Calculated properties

Compound, Symmetry, Theory, Result
BaGd₂O₅Pt, P4/mbm, r2SCAN, mean Bader atomic volume of barium 22.4 Å3; mean Bader atomic volume of gadolinium 13.8 Å3; mean Bader atomic volume of platinum 18.2 Å3; mean Bader atomic volume of oxygen 12.3 Å3
LuO₂₄Y₁₅, C2, r2SCAN, mean Bader atomic volume of lutetium 12.5 Å3; mean Bader atomic volume of yttrium 12.9 Å3; mean Bader atomic volume of oxygen 16.2 Å3
ZrNiPtZn, F-43m, r2SCAN, mean Bader atomic volume of zirconium 12.4 Å3; mean Bader atomic volume of nickel 14.4 Å3; mean Bader atomic volume of platinum 22.0 Å3; mean Bader atomic volume of zinc 12.5 Å3
AuIrLa₄, P2₁/m, r2SCAN, mean Bader atomic volume of lanthanum 28.0 Å3; mean Bader atomic volume of iridium 34.6 Å3; mean Bader atomic volume of gold 37.1 Å3
Bi₃Ca₇N₂, I4/mmm, r²SCAN+rVV10, mean Bader atomic volume of calcium 14.5 Å3; mean Bader atomic volume of bismuth 53.8 Å3; mean Bader atomic volume of nitrogen 19.6 Å3
AlIn₂Mg₆, P6̄2m, r2SCAN, mean Bader atomic volume of magnesium 8.6 Å3; mean Bader atomic volume of indium 48.4 Å3; mean Bader atomic volume of aluminum 48.3 Å3
Ca2Pd4AlGe3, P-4m2, r2SCAN, mean Bader atomic volume of calcium 13.8 Å3; mean Bader atomic volume of palladium 23.1 Å3; mean Bader atomic volume of aluminum 9.4 Å3; mean Bader atomic volume of germanium 19.0 Å3
Mg₅ScY₄, P4/mmm, r2SCAN, mean Bader atomic volume of yttrium 23.7 Å3; mean Bader atomic volume of scandium 19.4 Å3; mean Bader atomic volume of magnesium 30.9 Å3
CaZr(PO4)2, Pnma, r2SCAN, mean Bader atomic volume of calcium 12.5 Å3; mean Bader atomic volume of zirconium 9.9 Å3; mean Bader atomic volume of phosphorus 2.7 Å3; mean Bader atomic volume of oxygen 15.7 Å3
Ca2Au3Bi, Pmm2, r2SCAN, mean Bader atomic volume of calcium 14.1 Å3; mean Bader atomic volume of gold 28.0 Å3; mean Bader atomic volume of bismuth 33.4 Å3
AgF₁₁Ta₂, Ibam, r2SCAN, mean Bader atomic volume of silver 18.6 Å3; mean Bader atomic volume of tantalum 8.8 Å3; mean Bader atomic volume of fluorine 14.5 Å3
CScY, P2₁/m, r²SCAN+rVV10, mean Bader atomic volume of yttrium 25.1 Å3; mean Bader atomic volume of scandium 15.4 Å3; mean Bader atomic volume of carbon 20.7 Å3
NiPt₂, Cmcm, r2SCAN, mean Bader atomic volume of nickel 10.0 Å3; mean Bader atomic volume of platinum 15.9 Å3
Cl₂CsF₂Sc, P4/mmm, r²SCAN+rVV10, mean Bader atomic volume of cesium 34.1 Å3; mean Bader atomic volume of scandium 8.7 Å3; mean Bader atomic volume of chlorine 32.4 Å3; mean Bader atomic volume of fluorine 16.6 Å3
AuInLaZn, F4̄3m, r2SCAN, mean Bader atomic volume of lanthanum 21.2 Å3; mean Bader atomic volume of gold 26.5 Å3; mean Bader atomic volume of zinc 19.8 Å3; mean Bader atomic volume of indium 23.1 Å3
Au₁₂CrMg₃, P4/mmm, r2SCAN, mean Bader atomic volume of magnesium 5.6 Å3; mean Bader atomic volume of chromium 11.5 Å3; mean Bader atomic volume of gold 20.6 Å3
Tl2Ca3Br8, C2/m, r²SCAN+rVV10, mean Bader atomic volume of thallium 33.5 Å3; mean Bader atomic volume of calcium 13.7 Å3; mean Bader atomic volume of bromine 41.8 Å3
GeLa₂Pd₄Zn₃, P4̄m2, r2SCAN, mean Bader atomic volume of lanthanum 22.2 Å3; mean Bader atomic volume of palladium 21.8 Å3; mean Bader atomic volume of zinc 14.9 Å3; mean Bader atomic volume of germanium 18.6 Å3
AuMoNi₆, P4/mmm, r2SCAN, mean Bader atomic volume of molybdenum 12.6 Å3; mean Bader atomic volume of nickel 10.9 Å3; mean Bader atomic volume of gold 17.0 Å3
AlMn₂Pt₅, Pbam, r2SCAN, mean Bader atomic volume of manganese 9.7 Å3; mean Bader atomic volume of platinum 18.8 Å3; mean Bader atomic volume of aluminum 4.9 Å3
Cu₄Mg₂Sr₃, C2/m, r2SCAN, mean Bader atomic volume of strontium 22.6 Å3; mean Bader atomic volume of magnesium 13.8 Å3; mean Bader atomic volume of copper 31.9 Å3
NaTl2MnCl5, Cmc21, r²SCAN+U+rVV10, mean Bader atomic volume of sodium 9.5 Å3; mean Bader atomic volume of thallium 30.6 Å3; mean Bader atomic volume of manganese 11.8 Å3; mean Bader atomic volume of chlorine 31.0 Å3
Al₁₀Ba₃O₂₀Ti, C2/m, r2SCAN, mean Bader atomic volume of barium 23.5 Å3; mean Bader atomic volume of aluminum 3.5 Å3; mean Bader atomic volume of titanium 6.6 Å3; mean Bader atomic volume of oxygen 15.5 Å3
Sr3Ag3Au8, Immm, r2SCAN, mean Bader atomic volume of strontium 18.5 Å3; mean Bader atomic volume of silver 19.4 Å3; mean Bader atomic volume of gold 25.0 Å3